Computed values

Within BEEF-vdW, the (100) surface of ZrTiSi (space group P4/nmm) (5.6 Å film) is found to have an electron work function of 3.96 eV.

Within r²SCAN+D3(BJ), substitutional Pt on the Ag site (PtAg) in AgC4N3 (silver(I) tricyanomethanide) (space group Ima2) (on 1 of 6 sublattice sites) is found to have a substitutional energy of 1.19 eV.

The (11-20) surface of LaYBiTe (space group R3m) (6.7 Å thick) was studied in r²SCAN+SOC, where its average DOS within approximately ±0.2 eV of the Fermi level equals 0.474 states/eV per atom.

Ag2HgSiOTe2Se (space group Cm) was studied in BEEF-vdW, where its electron effective mass equals 0.13 m_e.

Within HSE06, a neutral interstitial O atom (O_i) in Ir4Zn3Si (space group I4/mmm) (32-atom supercell, referenced to the pure elements) (remark: doubtful: it includes the strain energy of another functional's geometry) is found to have a formation energy of 1.94 eV.

Within r²SCAN, Ni2AgAl3 (space group P4/mmm) is found to have an average DOS within approximately ±0.4 eV of the Fermi level of 0.324 states/eV per atom.

Within GGA-PBEsol, TiTa2W2Mo4 (space group C2/m) is found to have a volume of 15.8 Å³/atom.

A neutral Li-on-Si antisite (LiSi) in Li2In2SiS6 (space group Cc) (supercell size: 44 atoms) was studied in LDA, where its total magnetic moment per cell equals 1 μ_B and its maximum local spin moment equals 0.359 μ_B.

NaLiO2 (space group P63/mmc) was studied in HISS, where its calculated minimum direct energy gap equals 4.888 eV.

Within vdW-DF3-opt2, TiPd7 (space group I4/mmm) (remark: doubtful: it includes the strain energy of another functional's geometry) is found to have a ΔEf of -0.38 eV atom⁻¹.

Within MACE-MPA-0 (machine-learned potential), Co2SnGe (space group P21/c) is found to have a ΔEf of -0.14 eV atom⁻¹.

A neutral vacant La site (VLa) in La2Pd4Zn3In (space group P-4m2) (30-atom supercell, referenced to the pure elements) was studied in HSE06 (remark: doubtful: it includes the strain energy of another functional's geometry), where its formation energy equals 3.59 eV.